GeSnTe3 (space group P-31m, #162) by HISS → electronic DOS in a window of about ±0.2 eV centered on the Fermi energy 0.309 states/eV per atom
Nb2Ni6Ta5 (10-11) (space group R-3m, #166), d_slab = 4.2 Å by HSE → work function 4.3 eV